Relaxed structures from a DFT study of Ga on Al's site near the interface of Al2O3 on GaN(0001)

They can include metastable forms and reference structures, such as a clean host or a free molecule. Learned potentials proposed many of the starting structures, and made any amorphous part.

A periodic cell (Al51Ga76H4N75O79), relaxed in r2SCAN:
285
Lattice="11.4785 0 0 -0.4415 11.47 0 -0.3313 -0.3754 23.6772" pbc="T T T"
N 7.853 5.508 0.043
N 0.783 10.1 0.033
N 8.732 2.462 0.108
N 2.523 4.009 0.102
N 10.945 4.802 0.093
N 4.747 6.273 0.146
N 6.536 0.183 0.233
N 0.331 1.696 0.188
N 1.683 7.074 0.246
N 6.959 8.563 0.153
N 3.904 9.381 0.192
N 10.039 7.846 0.297
N 9.144 10.89 0.296
Ga 5.156 1.494 0.672
Ga 2.153 2.199 0.707
Ga 10.47 3.029 0.744
Ga 7.352 3.746 0.666
Ga 4.313 4.482 0.744
Ga 2.537 10.634 0.742
Ga 1.21 5.254 0.783
Ga 9.576 6.011 0.789
Ga 6.548 6.758 0.763
Ga 3.483 7.58 0.801
Ga 0.339 8.366 0.825
Ga 5.669 9.838 0.824
Ga 10.957 11.347 0.792
Ga 8.297 0.743 0.851
Ga 8.678 9.086 0.892
N 5.189 1.451 2.667
N 2.115 2.21 2.678
N 10.506 2.985 2.707
N 7.401 3.74 2.671
N 4.312 4.504 2.711
N 1.228 5.277 2.732
N 9.618 6.027 2.745
N 6.533 6.799 2.728
N 3.441 7.574 2.745
N 2.542 10.632 2.709
N 10.956 11.385 2.738
N 8.291 0.702 2.779
N 0.358 8.344 2.763
N 8.727 9.1 2.815
N 5.653 9.866 2.763
Ga 3.437 0.945 3.338
Ga 0.353 1.71 3.348
Ga 5.646 3.228 3.32
Ga 2.55 3.992 3.344
Ga 7.847 5.511 3.345
Ga 4.766 6.286 3.347
Ga 6.514 0.195 3.363
Ga 8.734 2.496 3.358
Ga 10.945 4.761 3.373
Ga 1.677 7.056 3.379
Ga 10.066 7.812 3.384
Ga 6.96 8.578 3.402
Ga 3.873 9.367 3.362
Ga 0.799 10.123 3.397
Ga 9.183 10.894 3.393
N 6.532 0.187 5.316
N 3.436 0.945 5.304
N 0.353 1.703 5.312
N 8.752 2.476 5.319
N 5.656 3.235 5.285
N 2.548 3.998 5.308
N 10.952 4.759 5.331
N 7.864 5.528 5.301
N 4.769 6.303 5.303
N 1.673 7.055 5.332
N 10.078 7.819 5.338
N 6.98 8.599 5.347
N 3.879 9.367 5.318
N 0.798 10.116 5.346
N 9.197 10.891 5.344
Ga 5.205 1.458 5.93
Ga 7.423 3.75 5.932
Ga 4.326 4.511 5.905
Ga 6.545 6.803 5.934
Ga 3.44 7.577 5.938
Ga -0.075 -0.076 5.982
Ga 8.302 0.689 5.957
Ga 2.112 2.216 5.95
Ga 10.517 2.977 5.967
Ga 1.232 5.275 5.973
Ga 9.625 6.035 5.957
Ga 0.359 8.332 5.986
Ga 8.761 9.101 5.968
Ga 5.646 9.876 5.955
Ga 2.559 10.635 5.969
N -0.054 -0.089 7.943
N 8.312 0.673 7.918
N 5.209 1.46 7.882
N 2.107 2.217 7.917
N 10.527 2.969 7.934
N 7.439 3.753 7.881
N 4.331 4.524 7.852
N 1.229 5.279 7.947
N 9.631 6.036 7.91
N 6.565 6.82 7.876
N 3.436 7.585 7.887
N 0.372 8.33 7.948
N 8.791 9.102 7.922
N 5.651 9.882 7.91
N 2.561 10.637 7.93
Ga 6.533 0.2 8.548
Ga 3.449 0.957 8.526
Ga 8.746 2.462 8.532
Ga 5.663 3.254 8.468
Ga 2.584 4.003 8.509
Ga 7.868 5.537 8.542
Ga 4.788 6.321 8.46
Ga 7.007 8.614 8.502
Ga 3.887 9.355 8.542
Ga 0.353 1.681 8.593
Ga 10.923 4.766 8.577
Ga 1.697 7.066 8.583
Ga 10.091 7.799 8.585
Ga 0.814 10.099 8.614
Ga 9.218 10.888 8.579
N 5.67 3.275 10.395
N 4.806 6.348 10.368
N 7.034 8.653 10.432
N 6.504 0.234 10.519
N 3.441 0.983 10.489
N 8.742 2.456 10.472
N 2.615 4.002 10.475
N 7.851 5.538 10.5
N 10.11 7.771 10.541
N 3.889 9.356 10.5
N 9.258 10.899 10.535
N 0.344 1.651 10.592
N 10.896 4.761 10.559
N 1.719 7.037 10.57
N 0.858 10.056 10.602
Ga 4.404 4.587 11.019
Ga 1.239 5.228 11.025
Ga 5.683 9.881 11.05
Ga 5.199 1.561 11.081
Ga 2.104 2.249 11.075
Ga 10.474 2.948 11.12
Ga 7.419 3.744 11.055
Ga 6.536 6.851 11.054
Ga 3.514 7.553 11.148
Ga 8.807 9.115 11.085
Ga 2.623 10.66 11.123
Ga 8.312 0.674 11.18
Ga -0.028 -0.176 11.317
Ga 9.555 6.043 11.29
Ga 0.377 8.259 11.267
H 8.303 0.609 12.713
O 4.873 4.848 12.781
O 6.627 7.321 12.817
O 4.815 2.122 12.917
O 7.345 3.42 12.89
O 1.196 4.985 12.864
O 3.857 7.36 12.944
O 9.089 8.996 12.916
O 5.463 9.802 12.88
O 1.937 2.232 13
O 10.391 2.954 13.034
O 2.921 11.165 12.99
O 9.037 6.163 13.125
O -0.157 10.744 13.132
O 0.265 7.903 13.167
Al 3.373 1.438 13.657
Al 8.154 7.694 13.665
Ga 0.617 3.415 13.798
Al 5.651 3.534 13.779
Al 5.308 8.159 13.807
Al 8.754 2.929 13.891
Al 0.865 6.388 13.924
Al 4.367 10.627 13.938
Al 4.016 5.834 14.087
Al 10.55 9.196 14.092
Al 1.366 -0.204 14.527
O 8.578 1.358 14.747
O -0.371 5.54 14.82
O 5.396 0.505 14.905
Al 9.335 5.779 14.932
O 2.377 6.228 14.856
O 6.968 8.583 14.859
O 4.312 4.175 14.973
O 4.243 9.278 14.989
O 5.123 6.815 15.065
O 9.583 7.708 15.115
O 2.883 0.702 15.214
O 0.238 0.971 15.166
O 9.024 4.02 15.203
O 9.427 10.275 15.216
O 6.623 2.991 15.251
O 0.672 9.713 15.322
Al 9.999 0.531 15.446
Al 6.934 1.189 15.558
O 0.849 3.45 15.602
O 7.536 5.925 15.637
Al 7.963 9.599 15.945
Al 6.501 7.288 16.15
Al 7.477 4.228 16.325
Al 4.37 0.836 16.481
Al -0.148 4.84 16.491
O 7.212 11.083 16.497
Al 2.298 6.417 16.611
Al 0.463 2.025 16.712
Al 4.374 4.066 16.713
Al 3.996 9.073 16.687
O 2.467 8.174 16.892
O 10.22 1.336 16.971
O 9.709 5.787 16.981
Al 0.956 9.179 16.969
Al 9.614 7.564 17.059
O 7.954 8.251 17.116
O 6.048 1.365 17.156
O 3.782 2.437 17.174
O 0.713 6.182 17.169
O 5.949 4.566 17.415
O 5.287 8.014 17.363
O 3.888 10.72 17.397
O 3.272 5.25 17.503
O 10.766 8.867 17.461
O -0.275 3.481 17.696
O 8.451 3.793 17.817
Al 7.11 0.356 18.043
O 1.464 1.387 18.08
Al 9.543 2.47 18.123
O 1.552 9.897 18.526
Al 9.06 5.341 18.708
O 8.412 1.183 18.803
Al 3.267 2.355 18.886
O 9.702 7.215 19.027
Al 5.052 7.668 19.088
Al 10.235 9.274 19.148
Al 1.485 0.014 19.232
Al 5.886 4.649 19.232
O 5.852 10.773 19.198
O 2.076 3.664 19.335
O 8.639 10.109 19.341
Al 4.034 10.663 19.323
O -0.667 10.998 19.331
Al 2.909 5.303 19.398
O 3.725 8.816 19.409
Al 0.245 3.439 19.476
O 4.639 6.018 19.516
O 3.372 0.646 19.55
O 10.509 2.139 19.633
O 4.766 3.281 19.647
O 10.627 4.925 19.64
O 1.689 6.649 19.553
Al 9.8 0.461 19.693
O 7.531 5.222 19.73
Al 1.932 8.448 19.683
Al -0.182 6.652 19.821
O 6.484 8.095 19.944
Al 7.066 9.699 19.864
O 0.109 8.509 20.092
O 1.562 -0.241 21.144
O 6.7 2.07 21.346
O 3.032 5.103 21.32
O 3.95 10.645 21.299
O 9.265 0.602 21.43
O 0.533 3.594 21.359
Al 5.215 2.934 21.548
O 5.799 4.754 21.531
O 2.031 8.692 21.49
O 3.404 2.284 21.58
O 8.928 3.853 21.604
O 10.817 6.367 21.596
O 7.2 9.77 21.636
Al 3.153 0.475 21.685
Al 7.593 5.135 21.653
O 8.016 6.929 21.738
O 9.999 9.276 21.732
O 4.815 7.663 21.751
Al 0.457 9.613 21.759
Al 8.322 2.127 21.89
Al 2.227 3.627 21.898
Al 10.586 4.548 21.851
Al 4.47 5.901 21.944
Al 6.621 8.073 21.889
Al 3.66 9.031 22.015
Al 9.626 7.538 22.147
Al 8.727 10.47 22.159
H -0.013 1.301 22.843
H 6.245 -0.216 22.888
H 1.335 6.725 22.903
N 3.087 0.516 23.66
N 5.256 2.872 23.658

A periodic cell (Al51Ga76H4N75O79), relaxed in r2SCAN:
285
Lattice="11.4785 0 0 -0.4415 11.47 0 -0.3313 -0.3754 23.6772" pbc="T T T"
N 7.856 5.503 0.044
N 0.791 10.091 0.033
N 8.736 2.458 0.108
N 2.528 4.006 0.099
N 10.947 4.796 0.095
N 6.538 0.176 0.232
N 0.334 1.691 0.188
N 4.746 6.267 0.169
N 6.96 8.555 0.151
N 3.904 9.368 0.193
N 1.683 7.067 0.252
N 10.039 7.839 0.299
N 9.149 10.885 0.295
Ga 5.158 1.488 0.671
Ga 2.156 2.194 0.703
Ga 10.473 3.023 0.748
Ga 7.354 3.742 0.668
Ga 2.541 10.629 0.74
Ga 8.299 0.738 0.849
Ga 4.314 4.473 0.756
Ga 1.212 5.247 0.787
Ga 9.576 6.005 0.792
Ga 6.553 6.752 0.771
Ga 3.479 7.574 0.815
Ga 0.339 8.361 0.829
Ga 5.669 9.832 0.824
Ga 10.963 11.341 0.791
Ga 8.679 9.082 0.89
N 5.183 1.45 2.666
N 2.111 2.208 2.675
N 10.501 2.982 2.71
N 7.394 3.737 2.675
N 4.306 4.499 2.719
N 1.224 5.272 2.737
N 9.611 6.023 2.749
N 6.527 6.797 2.734
N 2.538 10.631 2.708
N 10.952 11.384 2.737
N 8.286 0.701 2.779
N 3.435 7.571 2.755
N 0.352 8.34 2.767
N 8.719 9.098 2.813
N 5.647 9.864 2.763
Ga 3.431 0.944 3.34
Ga 5.639 3.224 3.329
Ga 6.506 0.195 3.364
Ga 0.349 1.708 3.35
Ga 8.727 2.495 3.362
Ga 2.545 3.986 3.353
Ga 10.94 4.758 3.378
Ga 7.839 5.508 3.353
Ga 4.761 6.282 3.356
Ga 1.67 7.052 3.387
Ga 10.057 7.81 3.384
Ga 6.953 8.577 3.404
Ga 3.867 9.366 3.366
Ga 0.793 10.122 3.397
Ga 9.178 10.893 3.392
N 6.514 0.193 5.317
N 3.423 0.947 5.305
N 0.345 1.705 5.314
N 8.739 2.481 5.324
N 5.641 3.235 5.295
N 2.538 3.995 5.317
N 10.941 4.76 5.336
N 7.847 5.528 5.309
N 4.757 6.302 5.312
N 1.662 7.053 5.339
N 10.062 7.819 5.337
N 6.964 8.6 5.348
N 3.864 9.368 5.322
N 0.782 10.118 5.345
N 9.183 10.893 5.343
Ga 5.185 1.46 5.946
Ga 7.405 3.75 5.944
Ga 4.313 4.511 5.92
Ga 6.529 6.807 5.944
Ga 3.429 7.579 5.946
Ga 11.389 -0.071 5.985
Ga 8.286 0.692 5.954
Ga 2.102 2.213 5.966
Ga 10.507 2.976 5.971
Ga 1.222 5.272 5.981
Ga 9.61 6.036 5.956
Ga 0.343 8.333 5.981
Ga 8.745 9.103 5.968
Ga 5.631 9.881 5.955
Ga 2.543 10.64 5.97
N -0.077 -0.078 7.945
N 8.287 0.681 7.911
N 5.174 1.467 7.901
N 2.095 2.216 7.934
N 10.515 2.969 7.937
N 7.41 3.756 7.897
N 4.312 4.528 7.87
N 9.608 6.038 7.908
N 6.539 6.83 7.89
N 3.425 7.59 7.897
N 0.346 8.331 7.937
N 8.765 9.108 7.92
N 5.628 9.896 7.905
N 2.532 10.645 7.925
N 1.216 5.276 7.956
Ga 8.731 2.465 8.525
Ga 5.633 3.254 8.499
Ga 2.57 3.997 8.534
Ga 7.844 5.548 8.544
Ga 4.768 6.319 8.482
Ga 6.978 8.633 8.507
Ga 3.862 9.377 8.537
Ga 6.508 0.213 8.553
Ga 3.42 0.947 8.573
Ga 0.345 1.687 8.616
Ga 10.902 4.768 8.572
Ga 1.675 7.074 8.568
Ga 10.065 7.804 8.579
Ga 0.787 10.102 8.607
Ga 9.192 10.896 8.572
N 5.63 3.278 10.438
N 4.783 6.344 10.407
N 6.992 8.688 10.439
N 6.476 0.262 10.514
N 3.399 0.953 10.544
N 8.728 2.465 10.461
N 2.601 3.996 10.502
N 7.817 5.556 10.503
N 10.071 7.776 10.533
N 3.853 9.392 10.481
N 9.216 10.914 10.522
N 0.342 1.664 10.622
N 10.872 4.769 10.55
N 1.696 7.053 10.551
N 0.801 10.051 10.574
Ga 7.404 3.748 11.025
Ga 1.219 5.241 10.994
Ga 5.145 1.544 11.128
Ga 10.458 2.954 11.116
Ga 4.375 4.591 11.07
Ga 6.518 6.889 11.062
Ga 3.486 7.603 11.089
Ga 8.776 9.133 11.084
Ga 5.633 9.925 11.068
Ga 8.278 0.689 11.175
Ga 2.106 2.241 11.172
Ga 0.339 8.267 11.241
Ga 2.541 10.628 11.2
Ga -0.071 -0.171 11.298
Ga 9.531 6.047 11.28
H 8.271 0.638 12.708
O 1.175 5.063 12.827
O 6.603 7.404 12.821
O 4.778 2.071 12.947
O 7.343 3.426 12.859
O 4.778 4.827 12.918
O 3.866 7.516 12.892
O 9.084 9.011 12.911
O 5.347 9.956 12.889
O 10.357 2.985 13.028
O 1.944 2.399 13.083
O 9.009 6.166 13.117
O 0.249 7.93 13.149
O -0.234 10.778 13.1
O 2.596 10.886 13.082
Al 5.71 3.446 13.75
Al 8.16 7.711 13.661
Ga 0.53 3.54 13.796
Al 5.325 8.338 13.816
Al 8.729 2.921 13.908
Al 3.988 6.088 13.936
Al 0.847 6.431 13.907
Al 4.18 10.781 13.97
Al 3.377 2.177 14.107
Al 10.579 9.253 14.059
Al 1.14 11.235 14.314
O 8.675 1.33 14.737
O -0.357 5.489 14.773
O 2.407 6.224 14.795
O 5.53 0.474 14.948
Al 9.34 5.78 14.919
O 6.972 8.617 14.863
O 4.176 3.551 14.977
O 5.11 6.837 15.037
O 4.245 9.353 15
O 9.587 7.683 15.1
O 3.086 0.759 15.171
O 0.429 0.901 15.156
O 6.733 2.977 15.196
O 9.054 4.027 15.197
O 0.741 9.727 15.247
O 9.472 10.266 15.217
Al 10.162 0.52 15.369
Al 7.042 1.141 15.564
O 0.902 3.448 15.588
O 7.528 5.915 15.645
Al 8.006 9.608 15.952
Al 6.514 7.3 16.132
Al 7.512 4.209 16.317
Al 4.501 0.825 16.499
Al -0.12 4.829 16.48
O 7.26 11.068 16.534
Al 2.348 6.415 16.567
Al 0.551 1.994 16.69
Al 4.351 3.924 16.716
Al 4.027 9.095 16.691
O 10.305 1.348 16.899
O 2.508 8.17 16.863
Al 0.986 9.192 16.901
O 9.739 5.775 16.96
Al 9.642 7.553 17.036
O 0.746 6.204 17.073
O 7.981 8.242 17.101
O 6.153 1.411 17.163
O 3.819 2.339 17.286
O 5.31 8.01 17.348
O 5.935 4.485 17.352
O 3.279 5.184 17.421
O 10.8 8.859 17.422
O 3.956 10.727 17.433
O -0.221 3.478 17.685
O 8.491 3.773 17.803
Al 7.163 0.357 18.06
O 1.497 1.388 18.119
Al 9.613 2.453 18.081
O 1.571 9.883 18.488
Al 9.081 5.325 18.69
O 8.487 1.175 18.779
Al 3.28 2.317 18.964
O 9.725 7.207 19
Al 5.069 7.656 19.071
Al 10.264 9.268 19.108
Al 1.51 -0.012 19.227
Al 5.896 4.624 19.177
O 5.897 10.786 19.224
O 2.104 3.665 19.345
O 8.671 10.091 19.344
Al 4.08 10.649 19.348
O -0.642 10.987 19.309
Al 2.929 5.294 19.379
O 4.652 5.995 19.436
O 3.745 8.806 19.399
Al 0.273 3.438 19.47
O 1.7 6.637 19.506
O 3.391 0.605 19.602
O 10.554 2.131 19.618
O 10.647 4.923 19.622
Al 9.842 0.459 19.698
O 4.794 3.273 19.666
O 7.531 5.207 19.696
Al 1.944 8.441 19.653
Al -0.174 6.649 19.818
O 6.493 8.086 19.94
Al 7.098 9.682 19.863
O 0.122 8.501 20.074
O 1.57 -0.268 21.144
O 6.715 2.07 21.348
O 3.05 5.111 21.311
O 3.977 10.617 21.317
O 9.286 0.598 21.428
O 0.546 3.601 21.356
Al 5.232 2.94 21.55
O 5.805 4.764 21.544
O 2.041 8.667 21.472
O 3.405 2.281 21.561
O 8.937 3.852 21.594
Al 7.597 5.128 21.64
O 10.824 6.362 21.589
O 7.225 9.751 21.635
Al 3.166 0.456 21.673
O 8.026 6.918 21.726
O 4.822 7.64 21.744
O 10.02 9.264 21.741
Al 0.468 9.593 21.757
Al 8.336 2.123 21.89
Al 2.239 3.633 21.893
Al 10.595 4.543 21.855
Al 6.628 8.06 21.886
Al 4.477 5.889 21.98
Al 3.664 9.005 22.017
Al 9.633 7.53 22.148
Al 8.746 10.461 22.157
H -0.011 1.297 22.843
H 6.244 -0.225 22.888
H 1.339 6.72 22.909
N 3.092 0.511 23.652
N 5.257 2.868 23.656

A periodic cell (Al51Ga76H4N75O79), relaxed in r2SCAN:
285
Lattice="11.4785 0 0 -0.4415 11.47 0 -0.3313 -0.3754 23.6772" pbc="T T T"
N 0.777 10.084 0.036
N 8.722 2.455 0.115
N 2.513 4 0.097
N 10.927 4.795 0.102
N 7.835 5.498 0.054
N 6.523 0.173 0.233
N 0.32 1.687 0.186
N 4.729 6.263 0.168
N 6.943 8.551 0.157
N 3.891 9.363 0.2
N 1.668 7.064 0.254
N 10.02 7.836 0.312
N 9.132 10.881 0.302
Ga 5.14 1.48 0.677
Ga 2.144 2.188 0.699
Ga 10.46 3.02 0.749
Ga 7.336 3.735 0.673
Ga 2.527 10.622 0.745
Ga 4.295 4.47 0.755
Ga 1.198 5.243 0.783
Ga 9.558 6.002 0.799
Ga 6.531 6.75 0.775
Ga 3.465 7.57 0.816
Ga 0.324 8.357 0.831
Ga 5.655 9.831 0.826
Ga 10.949 11.338 0.787
Ga 8.283 0.735 0.851
Ga 8.661 9.08 0.898
N 5.171 1.454 2.67
N 2.102 2.213 2.672
N 10.491 2.986 2.71
N 7.38 3.741 2.675
N 4.295 4.504 2.718
N 1.214 5.278 2.733
N 6.513 6.802 2.736
N 2.528 10.636 2.712
N 10.942 11.389 2.733
N 8.272 0.706 2.779
N 9.598 6.028 2.753
N 3.426 7.577 2.755
N 0.342 8.347 2.768
N 8.706 9.105 2.818
N 5.635 9.871 2.764
Ga 3.419 0.951 3.342
Ga 0.342 1.713 3.345
Ga 5.625 3.229 3.33
Ga 2.535 3.991 3.348
Ga 6.494 0.201 3.367
Ga 8.715 2.5 3.355
Ga 10.931 4.764 3.372
Ga 7.825 5.513 3.35
Ga 4.747 6.287 3.357
Ga 1.661 7.058 3.381
Ga 10.047 7.818 3.379
Ga 6.939 8.584 3.402
Ga 3.856 9.372 3.367
Ga 0.783 10.13 3.395
Ga 9.168 10.903 3.387
N 6.505 0.207 5.321
N 3.415 0.965 5.307
N 0.344 1.72 5.307
N 8.728 2.494 5.313
N 5.63 3.249 5.295
N 2.534 4.01 5.312
N 10.938 4.774 5.328
N 7.837 5.541 5.304
N 4.747 6.314 5.313
N 1.66 7.07 5.33
N 10.056 7.838 5.332
N 6.953 8.616 5.344
N 3.857 9.383 5.323
N 0.778 10.138 5.341
N 9.177 10.914 5.337
Ga 5.176 1.475 5.949
Ga 10.498 2.986 5.95
Ga 7.395 3.76 5.933
Ga 4.304 4.526 5.926
Ga 9.603 6.051 5.937
Ga 6.519 6.822 5.936
Ga 3.425 7.595 5.947
Ga 8.734 9.125 5.949
Ga 11.383 -0.052 5.98
Ga 8.278 0.709 5.952
Ga 2.096 2.235 5.969
Ga 1.224 5.29 5.967
Ga 0.344 8.351 5.965
Ga 5.623 9.896 5.958
Ga 2.539 10.659 5.969
N -0.079 -0.046 7.941
N 8.28 0.707 7.91
N 5.167 1.49 7.904
N 2.094 2.255 7.941
N 10.507 2.982 7.905
N 7.403 3.768 7.883
N 4.308 4.55 7.879
N 1.225 5.307 7.937
N 9.606 6.063 7.886
N 6.536 6.853 7.88
N 3.427 7.614 7.9
N 0.358 8.363 7.919
N 8.755 9.143 7.897
N 5.626 9.916 7.91
N 2.537 10.675 7.924
Ga 6.502 0.237 8.55
Ga 8.732 2.491 8.521
Ga 5.63 3.275 8.502
Ga 10.915 4.778 8.514
Ga 7.836 5.559 8.504
Ga 4.769 6.342 8.489
Ga 10.065 7.849 8.517
Ga 6.98 8.651 8.5
Ga 3.859 9.4 8.545
Ga 3.412 0.979 8.579
Ga 0.341 1.726 8.607
Ga 2.565 4.037 8.555
Ga 1.678 7.101 8.566
Ga 0.791 10.136 8.59
Ga 9.188 10.925 8.561
N 5.632 3.3 10.44
N 4.8 6.372 10.412
N 7.006 8.702 10.436
N 6.471 0.285 10.511
N 8.733 2.495 10.458
N 2.593 4.065 10.542
N 10.892 4.774 10.458
N 7.816 5.559 10.463
N 10.078 7.839 10.455
N 3.855 9.422 10.492
N 9.219 10.949 10.515
N 3.382 0.998 10.552
N 0.341 1.727 10.611
N 1.701 7.103 10.554
N 0.808 10.11 10.559
Ga 7.404 3.762 11.035
Ga 1.201 5.303 11.031
Ga 5.647 9.941 11.049
Ga 5.137 1.569 11.13
Ga 10.455 3.003 11.142
Ga 4.391 4.622 11.091
Ga 9.563 6.067 11.052
Ga 6.546 6.901 11.053
Ga 3.499 7.627 11.119
Ga 8.786 9.165 11.08
Ga -0.061 -0.091 11.248
Ga 8.276 0.721 11.163
Ga 2.096 2.303 11.19
Ga 0.339 8.333 11.186
Ga 2.549 10.669 11.207
H 8.261 0.682 12.694
O 0.776 5.251 12.822
O 6.803 7.305 12.828
O 4.766 2.075 12.941
O 7.353 3.459 12.879
O 4.811 4.816 12.925
O 9.435 6.276 12.936
O 3.996 7.509 12.885
O 9.125 9.093 12.923
O 5.46 9.904 12.879
O 1.933 2.545 13.093
O 10.338 3.01 13.059
O 0.122 8.093 13.099
O 2.656 10.897 13.099
O -0.173 10.951 13.065
Al -0.327 6.451 13.591
Al 8.341 7.69 13.656
Al 5.701 3.43 13.761
Al 5.462 8.273 13.804
Al 8.714 2.879 13.925
Ga 0.509 3.677 13.869
Al 10.675 9.49 13.948
Al 4.255 10.69 13.931
Al 4.027 6.082 13.963
Al 3.362 2.223 14.104
Al 1.637 -0.143 14.349
O 8.66 1.266 14.726
O 5.488 0.426 14.937
O 10.946 5.29 14.888
O 2.59 5.9 14.853
O 7.08 8.568 14.855
O 4.214 3.501 15.006
O 5.242 6.822 14.991
O 4.342 9.297 14.984
O 9.558 7.429 15.112
O 3.027 0.839 15.19
O 0.408 0.916 15.183
O 6.685 2.882 15.19
O 0.75 9.795 15.22
O 9.52 10.239 15.219
O 8.923 3.889 15.315
Al 10.154 0.517 15.393
Al 9.211 5.61 15.356
Al 7.013 1.073 15.54
O 0.962 3.432 15.649
O 7.469 5.789 15.866
Al 8.046 9.586 15.957
Al 6.544 7.285 16.154
Al 7.36 4.039 16.431
Al 4.464 0.822 16.488
Al -0.007 4.787 16.549
Al 2.341 6.376 16.471
O 7.262 11.027 16.523
Al 0.552 1.974 16.715
Al 4.239 3.915 16.734
Al 4.038 9.063 16.663
O 2.511 8.153 16.785
O 10.29 1.338 16.92
Al 0.996 9.168 16.858
O 0.729 6.256 17.044
O 6.138 1.365 17.149
O 9.737 5.721 17.106
Al 9.676 7.515 17.143
O 8.028 8.223 17.105
O 3.786 2.313 17.323
O 5.321 7.982 17.35
O 5.836 4.378 17.418
O 10.806 8.852 17.414
O 3.933 10.702 17.406
O 3.201 5.165 17.497
O -0.23 3.46 17.732
O 8.432 3.712 17.885
Al 7.147 0.316 18.048
O 1.471 1.365 18.147
Al 9.588 2.416 18.108
O 1.558 9.85 18.473
O 8.467 1.125 18.781
Al 9.031 5.247 18.765
Al 3.266 2.292 19.005
O 9.73 7.234 19.047
Al 5.055 7.629 19.072
Al 10.264 9.257 19.121
Al 1.5 -0.046 19.229
Al 5.84 4.59 19.232
O 5.877 10.747 19.209
Al 4.06 10.618 19.328
O -0.656 10.972 19.315
O 2.075 3.631 19.402
Al 2.883 5.284 19.381
O 3.726 8.777 19.385
O 8.66 10.066 19.354
Al 0.246 3.402 19.517
O 4.622 5.977 19.468
O 1.653 6.62 19.526
O 3.377 0.569 19.605
O 10.515 2.107 19.646
Al 9.819 0.425 19.714
O 4.766 3.23 19.719
O 10.613 4.904 19.679
O 7.483 5.197 19.727
Al 1.928 8.423 19.657
Al -0.192 6.645 19.863
O 6.478 8.063 19.942
Al 7.083 9.66 19.867
O 0.117 8.508 20.102
O 1.559 -0.294 21.145
O 3.015 5.105 21.323
O 3.969 10.594 21.316
O 9.263 0.58 21.44
O 6.695 2.046 21.368
O 0.509 3.571 21.388
O 2.037 8.644 21.479
O 3.374 2.25 21.575
Al 5.209 2.91 21.578
O 8.908 3.844 21.606
O 5.777 4.743 21.556
O 10.808 6.362 21.62
O 7.204 9.737 21.638
Al 3.153 0.427 21.675
Al 7.565 5.117 21.673
O 8.007 6.904 21.739
O 4.809 7.629 21.75
O 9.998 9.254 21.754
Al 0.458 9.572 21.761
Al 8.319 2.109 21.899
Al 2.216 3.614 21.887
Al 10.567 4.538 21.864
Al 6.609 8.048 21.892
Al 4.449 5.879 21.974
Al 3.654 8.992 22.026
Al 9.608 7.526 22.164
Al 8.724 10.446 22.167
H -0.026 1.298 22.841
H 6.226 -0.226 22.889
H 1.328 6.72 22.911
N 3.078 0.498 23.657
N 5.238 2.859 23.663
